Calculations on Co10MnCa (space group P6/mmm, hexagonal) with DFT-PBE yield a ρ of 7.132 g cm⁻³, a nearest-neighbor distance averaged over all atoms of 2.472 Å, a unit-cell edge length a of 4.799 Å, a unit-cell edge length c of 7.989 Å and an average nearest-neighbor distance at the 18-coordinate Mn site of 2.993 Å.
Calculations on VTiHfN3 (space group P3m1, trigonal) (+1.6% (10-10) biaxial strain, out-of-plane dimension fixed) with DFT-r2SCAN (remark: doubtful) yield an energy difference ΔE with respect to the unstrained lattice of 9.926 meV per atom.
With DFT-PBE, we obtain for In3Au2Pd (space group R3m, rhombohedral) (under an applied pressure of 4 GPa) a density of states within about 0.2 eV of the Fermi energy of 0.399 states/eV per atom.
Calculations on CdMgHF3 (space group Cmcm, orthorhombic) (+1.5% (001) biaxial strain, out-of-plane dimension fixed) with DFT-PBEsol yield a nearest-neighbor distance averaged over all atoms of 1.919 Å, a shortest H nearest-neighbour distance of 1.796 Å and a longest H–neighbour distance in the first coordination sphere of 1.796 Å.
With DFT-r2SCAN, we obtain for fluorite-type nickel disilicide an E_form of -0.34 eV/atom. As measured, it has a formation enthalpy of -94.2 kJ/mol (298 K).
Calculations on NaCuCl2 (space group R-3m) with DFT (LDA) (remark: doubtful) yield a mh* (harmonic average over directions) of 1.803 mₑ.
With optB86b-vdW, we obtain for Sr2ZrVS6 (space group P-3m1) a calculated band gap of 0.00 eV.
Calculations on β-trigermanium tetranitride (+3% (0001) biaxial strain, out-of-plane dimension fixed) with DFT-PBE yield an electron effective mass of 0.21 mₑ.
With DFT-r2SCAN, we obtain for In2SeS (space group Pmn21, orthorhombic) (under biaxial strain of -0.8% in the (001) plane) a mh* (harmonic average over directions) of 0.518 mₑ, an energy difference ΔE with respect to the unstrained lattice of 0.649 meV per atom and an average of the two in-plane principal stresses (tension taken as positive) of -0.444 GPa.
Calculations on SnMg2SiO6 (space group R3, rhombohedral) with DFT-PBEsol yield a ρ of 4.835 g cm⁻³, a nearest-neighbor distance averaged over all atoms of 1.881 Å, a unit-cell edge length a of 5.042 Å, a unit-cell edge length c of 13.64 Å and an average nearest-neighbor distance at the 6-coordinate Sn site of 2.070 Å.
Calculations on L10 NiCo with MEAM (force field) yield a lowest ω_opt(Γ) (< 0 if imaginary) of 230.7 cm^-1.
Calculations on elemental tin (space group P63/mmc, hexagonal) (under biaxial strain of +1.6% in the (11-20) plane) with DFT-PBEsol yield a density of states within about 0.2 eV of the Fermi energy of 0.060 states/eV per atom, an energy difference ΔE with respect to the unstrained lattice of 4.509 meV per atom and an average of the two in-plane principal stresses (tension taken as positive) of 1.232 GPa.
With DFT-PBE, we obtain for Cu4SbAs (space group P4mm, tetragonal) (+2.25% (001) biaxial strain, out-of-plane dimension fixed) (remark: doubtful) an energy difference ΔE with respect to the unstrained lattice of 7.004 meV per atom and an average of the two in-plane principal stresses (tension taken as positive) of 4.028 GPa.
Calculations on SnMn6Ge (space group P4/mmm, tetragonal) with DFT-PBE (remark: not the ground state) yield an E_form of 0.07 eV/atom.
Calculations on Cu2CdMgO4 (space group Pm, monoclinic) with DFT-PBE (remark: doubtful: the cell may not be fully relaxed) yield a density of states within about 0.2 eV of the Fermi energy of 0.582 states/eV per atom, a spin polarization ratio near the Fermi energy of -29.46 % and a maximum site-projected spin moment of 0.550 μB.
With DFT-PBE, we obtain for rock-salt zirconium(IV) carbide (space group Fm-3m, cubic) a density of states within about 0.2 eV of the Fermi energy of 0.154 states/eV per atom, a ⟨vF⟩ of 5.626 10⁵ m/s, a shear modulus (VRH average) of 161.9 GPa, a Young's modulus (Voigt–Reuss–Hill average) of 391.5 GPa, a C11 of 459.8 GPa and a C12 of 106.3 GPa. In the lab, it shows a shear modulus of 173 GPa (298 K), a Young's modulus of 400 GPa (B1), a C11 of 472 GPa (rock salt, single crystal) and a C12 of 98.7 GPa (cubic, single crystal, 298 K).
Calculations on ZrNbN2 (space group Imma) (-0.5% uniaxial strain along [100]) with PET-OMat-S (machine-learned potential) yield an atomic volume of 11.5 Å³ per atom.
With DFT-PBE, we obtain for chalcopyrite copper gallium ditelluride (using the CuAlTe2 cell parameters) a nearest-neighbor distance averaged over all atoms of 2.615 Å and an average nearest-neighbor distance at the 4-coordinate Ga site of 2.680 Å.
With PET-OMat-S (machine-learned potential), we obtain for Co2OTe (space group P3m1, trigonal) (+3.6% uniaxial strain parallel to [11-20]) (remark: doubtful: it relaxed to a cell whose proportions differ from the given one's by over 8%) an atomic volume of 17.5 Å³ per atom.
Calculations on Tl3B2Ta2NbO12 (space group Amm2, orthorhombic) with DFT (LDA) (remark: doubtful: it includes the strain energy of another functional's geometry) yield an E_form of -2.55 eV/atom.
With DFT (LDA), we obtain for YBiO2Te (space group I4mm, tetragonal) an electron effective mass of 0.19 mₑ.
Calculations on SnRbClI2 (space group P4/mmm, tetragonal) (under an applied pressure of 4 GPa) with LAK yield an atomic volume of 37.8 Å³ per atom.
Calculations on IrMo2HfO8 (space group C2/m, monoclinic) with DFT-PBE yield a ρ of 8.143 g cm⁻³, a nearest-neighbor distance averaged over all atoms of 2.007 Å, a unit-cell edge length a of 9.454 Å, a lattice parameter b of 6.279 Å, a unit-cell edge length c of 4.745 Å and a lattice angle β of the conventional cell of 90.06 °.
Calculations on a sheet of GeSnS4 with DFT-PBEsol yield a nearest-neighbor distance averaged over all atoms of 2.446 Å, a thickness excluding van der Waals radii of 2.901 Å, a unit-cell edge length a of 3.520 Å, a lattice parameter b of 6.109 Å and an average nearest-neighbor distance at the 3-coordinate S site of 2.489 Å.